Simulation summary

[RPBE+D3] Na3N [P6/mmm, #191], (11-20) surface plane, 4.4 Å thin film: work function Φ = 2.19 eV
[r²SCAN+rVV10] Cu3Ni2 [C2/m, #12], (100) surface plane, 7.2 Å thin film: work function Φ = 4.84 eV
[DFT (PBEsol)] NbTiO4 [I-4m2, #119], (100) surface plane, 5.9 Å thin film: work function Φ = 3.55 eV
[rSCAN] WMoSi4 [Cmme], (110) surface, 5.9 Å film: work function Φ = 4.98 eV